compound; case; functional; remark; result
amorphous In2O3 (a-In2O3); In atom (bonded to 5 O at 2.05 to 2.17 Å), defect-free, quenched sample 6; LAK on r²SCAN geometries; "such values missed their lab check, which had only other elements; a learned potential made the glass"; quadrupole coupling C_Q of ¹¹⁵In -215 MHz
amorphous oxide of In and Zn in the atomic ratio 5:1; "In atom (bonded to 4 O; to 5 O without the defect; 3.29 Å from the defect) at an O vacancy (charge +2; the missing O was bonded to 2 In and 1 Zn; nearest metals Zn at 2.3 Å, In at 2.5 Å, In at 2.9 Å, Zn at 3.2 Å and In at 3.2 Å)"; LAK on r²SCAN geometries; "such values missed their lab check, which had only other elements; a learned potential made the glass"; quadrupole coupling C_Q of ¹¹⁵In -212 MHz
amorphous mixed oxide of indium, gallium and zinc in the atomic proportions 2:1:3; In atom (bonded to 6 O at 2.06 to 2.54 Å), defect-free, quenched sample 3; LAK on r²SCAN geometries; "such values missed their lab check, which had only other elements; a learned potential made the glass"; quadrupole coupling C_Q of ¹¹⁵In 346 MHz
amorphous In-Ga-Zn oxide (In:Ga:Zn = 3:1:1); "In atom (bonded to 6 O; 3.45 Å from the defect) at interstitial H (charge -1; as H on metal; nearest metals Ga at 1.8 Å, In at 1.9 Å, Zn at 3.0 Å, In at 3.4 Å and In at 3.4 Å)"; r²SCAN; "such values missed their lab check, which had only other elements; a learned potential made the glass; usually not the lowest form at this charge"; "quadrupole coupling C_Q of ¹¹⁵In 165 MHz; field-gradient asymmetry η 0.51"
amorphous oxide of In and Zn in the atomic ratio 1:3; "In atom (neighbours O at 2.05, 2.13, 2.22, 2.23, 2.28 and 2.44 Å; nearest metal In at 3.20 Å; 2.62 Å from the defect) at interstitial H (charge +1; as a hydroxyl; nearest metals Zn at 2.4 Å, In at 2.5 Å, Zn at 2.5 Å, In at 2.6 Å and Zn at 3.0 Å)"; LAK on r²SCAN geometries; "such values missed their lab check, which had only other elements; a learned potential made the glass"; "quadrupole coupling C_Q of ¹¹⁵In 269 MHz; field-gradient asymmetry η 0.69"
amorphous mixed oxide of indium, gallium and zinc in the atomic proportions 5:1:3; "In atom (with a share of the trapped electrons; neighbours O at 2.08, 2.10, 2.13 and 2.30 Å; nearest metal In at 2.94 Å; 3.59 Å from the defect) at interstitial H (charge -1; as a hydroxyl; nearest metals Zn at 2.3 Å, Zn at 2.4 Å, In at 2.5 Å, Zn at 2.7 Å and Ga at 2.8 Å)"; LAK on r²SCAN geometries; "such values missed their lab check, which had only other elements; a learned potential made the glass; the structure isn't a minimum in HSE06; it may ionize in a larger cell; metals trap two of the electrons, and in HSE06 such forms are almost never as stable as charge +1; includes a lasting rearrangement of the glass; the sign means little, as η is near 1"; "quadrupole coupling C_Q of ¹¹⁵In 74 MHz; field-gradient asymmetry η 0.97"
amorphous oxide of In and Ga in the atomic ratio 1:2; "In atom (bonded to 7 O; 3.53 Å from the defect) at an O vacancy (charge 0; the missing O was bonded to 2 Ga; nearest metals Ga at 1.6 Å, Ga at 1.7 Å, Ga at 2.6 Å, In at 3.3 Å and In at 3.5 Å)"; HSE06 on r²SCAN geometries; "such values missed their lab check, which had only other elements; a learned potential made the glass"; quadrupole coupling C_Q of ¹¹⁵In -92 MHz
amorphous mixed oxide of indium, gallium and zinc in the atomic proportions 10:1:1; In atom (bonded to 6 O at 2.07 to 2.26 Å), defect-free, quenched sample 6; LAK on r²SCAN geometries; "such values missed their lab check, which had only other elements; a learned potential made the glass"; quadrupole coupling C_Q of ¹¹⁵In -90 MHz